Calculated properties

At the PBEsol ΔSCF on r2SCAN+rVV10 geometries level, a surface Co atom (bonded to 9 Co, and to Ru of the adsorbate; level with the adsorbate-free surface's top heavy atom; one of 3 alike) beside intact adsorbed RuCp2 on pristine cobalt (0001) substrate (surface coverage 1.19 nm⁻²) (remark: its lab check passed, but had no case like this; partly dissociated, with a bond stretched by over 18%; its calibration, in a metal, may not carry over; at best metastable, as a reacted form is lower; about the mean of a spin-split line) shows a core-level Co 2p3/2 binding energy (from the Fermi level, calibrated to one measured line) of 778.30 eV.
At the r2SCAN ΔSCF on r2SCAN+rVV10 geometries level, a Co atom (bonded to N and 3 C) of intact adsorbed Co(CO)3(NO) on OH-terminated m-HfO₂(1̄11) (terminal OH: 2.3 nm⁻², bridging OH: 2.3 nm⁻²) (surface coverage 0.76 nm⁻²) (remark: its lab check passed, but had no case like this; its calibration, in a metal, may not carry over; a bond of the surface opens; less sure for a transition metal in a compound) shows a core-level Co 2p3/2 binding energy (from the vacuum level of the adsorbate-free surface, calibrated to one measured line) of 786.07 eV.
At the r2SCAN ΔSCF on r2SCAN+rVV10 geometries level, a surface Co atom (bonded to 7 Si, and to Mo of the adsorbate; 0.8 Å below the adsorbate-free surface's top heavy atom) beside intact adsorbed MoOCl4 on uncovered (111) face of CoSi₂ with a terminal silicon–cobalt–silicon trilayer (surface coverage 0.91 nm⁻²) (remark: its lab check passed, but had no case like this; partly dissociated, with a bond stretched by over 18%; its calibration, in a metal, may not carry over; at best metastable, as a reacted form is lower) shows a core-level Co 2p3/2 binding energy (from the Fermi level, calibrated to one measured line) of 778.41 eV.
At the RPBE ΔSCF on r2SCAN+rVV10 geometries level, a Co atom (bonded to 5 C, and to 2 Al and 2 Ru of the surface) of intact adsorbed CoCp2 on clean (110)-oriented RuAl surface (surface coverage 1.00 nm⁻²) (remark: its lab check passed, but had no case like this; partly dissociated, with a bond stretched by over 18%; may be in another magnetic state; its calibration, in a metal, may not carry over; at best metastable, as a reacted form is lower; less sure for a transition metal in a compound) shows a core-level Co 2p3/2 binding energy (from the Fermi level, calibrated to one measured line) of 777.95 eV.
According to r2SCAN ΔSCF on r2SCAN+rVV10 geometries, a Co atom (in C6H5CoO; bonded to 6 C, and to 3 Ti of the surface) of the adsorbed product of the step CoCp(CO)2 → Co(C5H5)(CO)* + CO* on pristine titanium (0001) substrate (surface coverage 0.84 nm⁻²) (remark: its lab check passed, but had no case like this; its calibration, in a metal, may not carry over; the product may have lower forms; less sure for a transition metal in a compound) has a core-level Co 2p3/2 binding energy (from the Fermi level, calibrated to one measured line) of 778.62 eV.
At the r2SCAN ΔSCF on r2SCAN+rVV10 geometries level, a Co atom (in C2CoO2; bonded to 2 C, and to 2 O of the surface) of the adsorbed product of the step O-H* + CoCp(CO)2 → O-Co(CO)2* + CpH on hydroxylated alpha-phase Al₂O₃ (0001) with 15.3 × 10¹⁴ bridging OH groups per cm² (surface coverage 0.73 nm⁻²) (remark: its lab check passed, but had no case like this; its calibration, in a metal, may not carry over; the product may have lower forms; less sure, as electrons probably drifted into a level that the hole pulls down; less sure for a transition metal in a compound) shows a core-level Co 2p3/2 binding energy (from the vacuum level of the adsorbate-free surface, calibrated to one measured line) of 784.90 eV.